Simulation summary

formula, space group, system, theory, remark, highest phonon wavenumber at q = 0 (without LO–TO splitting) [cm⁻¹]
NaLiTeO4, I-4, -, PBEsol+D3, doubtful: it relaxed to a cell whose proportions differ from the given one's by over 8%; without LO-TO splitting, 785
ordered Sc0.4Al0.6N, "Imm2, orthorhombic", -, r2SCAN, without LO-TO splitting, 768
Nb4S3Se5, P3m1, "+2.4% uniaxial strain along [1-100], other dimensions held", rVV10, without LO-TO splitting, 337
Al2As3Ga5P4, "R3m, rhombohedral", -, PBEsol, without LO-TO splitting, 441
Ag3La4Zn, "P4/mmm, tetragonal", P = 8 GPa, HSE06, without LO-TO splitting, 145
Al2CuISe3, "Cm, monoclinic", P = 2 GPa, r2SCAN, without LO-TO splitting, 398
O8P2SrZr, "C2/m, monoclinic", -, MACE-MPA-0+D3(BJ) (machine-learned potential), without LO-TO splitting, 1146
GeSbSe3, "R-3, rhombohedral", +1% [1-100] uniaxial strain, PET-OMat-S+D3(BJ) (machine-learned potential), without LO-TO splitting, 305
Cl4CsGeRb, "I4mm, tetragonal", +1% [110] uniaxial strain, LDA, without LO-TO splitting, 215
In2Te, R-3m, -, r2SCAN, without LO-TO splitting, 123
Rb3PSe4, I-43m, -, PET-OMAD-S (machine-learned potential), without LO-TO splitting, 397
Hf2Ir6Pt3Zr, "C2/m, monoclinic", "biaxial ε_∥ = +0.75%, (001) plane", r2SCAN, without LO-TO splitting, 213
YPd5Ge, P4/mmm, -, PET-OMAD-S (machine-learned potential), without LO-TO splitting, 240
LuWO4, Cmmm, -, r2SCAN, without LO-TO splitting, 819
GaGe2Sb, "I-42d, tetragonal", P = 1.5 GPa, PBEsol, without LO-TO splitting, 280
ordered ZnSn0.5Si0.5As2, "I-42m, tetragonal", "biaxial ε_∥ = -1.6%, (001) plane", PBEsol, without LO-TO splitting, 413